Calculations on Ti2PtCuAl2 (P-6m2, hexagonal) (uniaxial [1-100] strain of -2.4%, laterally clamped) with r²SCAN yield a mean distance to the nearest neighbour of 2.548 Å, a shortest distance from Al to its first shell of neighbours of 2.457 Å and a longest distance from Al to its first shell of neighbours of 2.849 Å.
Calculations on a nanosheet of Ga2Te3 (in the unit cell of Sb2Te3) with r²SCAN yield a mean distance to the nearest neighbour of 2.622 Å, a height between the outermost atoms of 4.671 Å and a mean distance from the Ga site to its first shell of neighbours of 2.893 Å.
With r²SCAN, we obtain for MgCoAgIn (P-42m, tetragonal) (in the unit cell of MgIrAgIn) a mean distance to the nearest neighbour of 2.772 Å and a mean distance from the Co site to its 12 nearest neighbours of 2.896 Å.
With r²SCAN, we obtain for Ga2PAs (P-3m1, trigonal) (in the unit cell of Al2PAs) a mean distance to the nearest neighbour of 2.539 Å and a mean distance from the Ga site to its first shell of neighbours of 2.619 Å.
With PBEsol, we obtain for Mo7Ru (Im-3m) (on the lattice of V7Ru) a mean distance to the nearest neighbour of 2.558 Å and a mean distance from the Mo site to its 8 nearest neighbours of 2.558 Å.
Calculations on SrCu2O3 (Pmmn, orthorhombic) (uniaxial [001] strain of -3%, laterally clamped) with PBEsol yield a mean distance to the nearest neighbour of 1.998 Å, a shortest distance from Cu to its first shell of neighbours of 1.879 Å and a longest distance from Cu to its first shell of neighbours of 1.962 Å.
With r²SCAN, we obtain for β-Nb2C (under +2.25% shear between [11-20] and [1-100]) a mean distance to the nearest neighbour of 2.177 Å, a shortest distance from Nb to its first shell of neighbours of 2.171 Å and a longest distance from Nb to its first shell of neighbours of 2.226 Å.
Calculations on PtNi7 (P-6m2) (+1.5% uniaxial strain along [11-20], other dimensions held) with PBEsol yield a mean distance to the nearest neighbour of 2.483 Å, a shortest distance from Pt to its first shell of neighbours of 2.510 Å and a longest distance from Pt to its first shell of neighbours of 2.539 Å.
With PBEsol, we obtain for MoCu3Co2 (P-6m2) (on the lattice of MoRu3Co2) a mean distance to the nearest neighbour of 2.540 Å and a mean distance from the Cu site to its 12 nearest neighbours of 2.624 Å.
With r²SCAN, we obtain for LaYTa2O8 (C2, monoclinic) (+2% (001) biaxial strain, out-of-plane dimension fixed) a mean distance to the nearest neighbour of 1.983 Å, a shortest distance from Y to its first shell of neighbours of 2.354 Å and a longest distance from Y to its first shell of neighbours of 2.526 Å.
With r²SCAN, we obtain for BaSnZrTiO6 (P4mm) (-2.25% biaxial strain in the (001) plane, other dimensions held) a mean distance to the nearest neighbour of 2.060 Å, a shortest distance from Ti to its first shell of neighbours of 1.773 Å and a longest distance from Ti to its first shell of neighbours of 2.159 Å.
With HSE06, we obtain for Cs2CoSeSF (Cm, monoclinic) (uniaxial [11-20] strain of +2%, laterally clamped) a mean distance to the nearest neighbour of 2.661 Å, a shortest distance from Co to its first shell of neighbours of 2.403 Å and a longest distance from Co to its first shell of neighbours of 2.480 Å.
Calculations on Pd4Ag (R-3m, rhombohedral) (uniaxial [11-20] strain of +2%, laterally clamped) with r²SCAN yield a mean distance to the nearest neighbour of 2.780 Å, a shortest distance from Pd to its first shell of neighbours of 2.776 Å and a longest distance from Pd to its first shell of neighbours of 2.858 Å.
With PBEsol, we obtain for Cu2MnSbS4 (Fmm2, orthorhombic) (120-degree spiral spin configuration) a mean distance to the nearest neighbour of 2.315 Å.
Calculations on ScMnAu2 (P4/mmm) (on the lattice of ScMnPt2) with PBEsol yield a mean distance to the nearest neighbour of 2.755 Å and a mean distance from the Au site to its 12 nearest neighbours of 2.794 Å.
With PBEsol, we obtain for MgNa2SiSe4 (I-42m, tetragonal) (in the unit cell of MgAg2SiSe4) a mean distance to the nearest neighbour of 2.391 Å and a mean distance from the Na site to its 4 nearest neighbours of 2.645 Å.
With r²SCAN, we obtain for SrIr2Si2 (I4/mmm, tetragonal) (uniaxial [100] strain of +3%, laterally clamped) a mean distance to the nearest neighbour of 2.575 Å, a shortest distance from Ir to its first shell of neighbours of 2.397 Å and a longest distance from Ir to its first shell of neighbours of 2.440 Å.
With HSE06, we obtain for Mg2TiO4 (Imma, orthorhombic) (-2.4% (010) biaxial strain, out-of-plane dimension fixed) a mean distance to the nearest neighbour of 1.876 Å, a shortest distance from Ti to its first shell of neighbours of 1.786 Å and a longest distance from Ti to its first shell of neighbours of 1.861 Å.
Calculations on Pt2CoNiGe2 (P-4m2) (on the lattice of Pt2NiPdGe2) with PBEsol yield a mean distance to the nearest neighbour of 2.429 Å and a mean distance from the Co site to its 12 nearest neighbours of 2.647 Å.
With r2SCAN+D3(BJ), we obtain for Al4Ge4Te3S (Pm, monoclinic) (in the unit cell of Ga4Ge4Te3S) a mean distance to the nearest neighbour of 2.470 Å and a mean distance from the Al site to its 4 nearest neighbours of 2.546 Å.
With PBEsol, we obtain for Ru3Ni5 (Cmmm, orthorhombic) (in the unit cell of Fe3Ni5) a mean distance to the nearest neighbour of 2.456 Å and a mean distance from the Ru site to its 12 nearest neighbours of 2.476 Å.
With PBEsol, we obtain for Ba2Pd2Ag (C2/c) (on the lattice of Sr2Pd2Ag) a mean distance to the nearest neighbour of 2.869 Å and a mean distance from the Ba site to its 15 nearest neighbours of 3.438 Å.
With PBEsol, we obtain for In2NBi (P4/nmm, tetragonal) (in the unit cell of La2NBi) a mean distance to the nearest neighbour of 2.545 Å and a mean distance from the In site to its first shell of neighbours of 2.420 Å.
Calculations on BaSr3Sc2O6 (C2, monoclinic) (in the unit cell of BaSr3La2O6) with PBEsol yield a mean distance to the nearest neighbour of 2.232 Å and a mean distance from the Sc site to its 6 nearest neighbours of 2.454 Å.
Calculations on K2Pt4SeS5 (Cm) (on the lattice of Rb2Pt4SeS5) with HSE06 yield a mean distance to the nearest neighbour of 2.531 Å and a mean distance from the K site to its 6 nearest neighbours of 3.512 Å.
Calculations on Ta2Mo9 (C2/m, monoclinic) (under +1.5% shear between [001] and [010]) with r²SCAN yield a mean distance to the nearest neighbour of 2.714 Å, a shortest distance from Ta to its first shell of neighbours of 2.760 Å and a longest distance from Ta to its first shell of neighbours of 2.799 Å.
With PBEsol, we obtain for TmCuGe (P6_3mc, hexagonal) (uniaxial [11-20] strain of +2.4%, laterally clamped) a mean distance to the nearest neighbour of 2.606 Å, a shortest distance from Cu to its first shell of neighbours of 2.437 Å and a longest distance from Cu to its first shell of neighbours of 2.464 Å.
With r2SCAN+D3(BJ), we obtain for SnPt3S8 (C2/m, monoclinic) (in the unit cell of SnPt3Se8) a mean distance to the nearest neighbour of 2.445 Å and a mean distance from the S site to its 3 nearest neighbours of 2.481 Å.
With r²SCAN, we obtain for Sr4Ca2SnGeSe8 (C2/m, monoclinic) (under +2.4% shear between [001] and [010]) a mean distance to the nearest neighbour of 2.987 Å, a shortest distance from Sn to its first shell of neighbours of 2.993 Å and a longest distance from Sn to its first shell of neighbours of 3.065 Å.
Calculations on Fe6GaIn (P4/mmm) (on the lattice of Fe6GaAl) with r²SCAN yield a mean distance to the nearest neighbour of 2.529 Å and a mean distance from the In site to its 12 nearest neighbours of 2.618 Å.
Calculations on Zn2GeVP4 (I-4, tetragonal) (in the unit cell of Zn2GeSiP4) with r²SCAN yield a mean distance to the nearest neighbour of 2.308 Å and a mean distance from the V site to its 4 nearest neighbours of 2.291 Å.
With r²SCAN, we obtain for TiCo2Al (P4/mmm, tetragonal) (in the unit cell of MnCo2Al) a mean distance to the nearest neighbour of 2.447 Å and a mean distance from the Ti site to its 8 nearest neighbours of 2.454 Å.